When C_i near the a-Al₂O₃/a-InGaZn₄O₇ interface (1.3 Å into the amorphous Al2O3 from interface 2, bonded to 2 O + 1 Zn at charge +2, bonded to 1 Al + 1 In + 2 O at charge 0) is calculated with TASK (remark: one site in one model; shallow levels aren't counted; includes a wider rearrangement of the stack; its depth differs with its charge), the most stable defect charge state with the Fermi energy at the amorphous InGaZn₄O₇ valence-band edge is 2 e and the stable charge q with the Fermi energy at the amorphous InGaZn₄O₇ conduction-band edge is 0.00 e.
We ran DFT (r2SCAN) on interstitial C near the interface of amorphous HfO2 on amorphous InGaZn4O7 (4.5 Å into the amorphous InGaZn4O7 from interface 2, bonded to 3 O at charge +4, bonded to 1 Ga + 2 O at charge +2) (remark: one site in one model; shallow levels aren't counted) and found that its most stable defect charge state with the Fermi energy at the amorphous InGaZn₄O₇ valence-band edge is 4 e and its stable charge q with the Fermi energy at the amorphous InGaZn₄O₇ conduction-band edge is 2 e.